At the HSE06 level, the (100) surface of ScTiTaO6 (P42nm) (9.4 Å film) shows an ionization potential (IP) of 8.81 eV.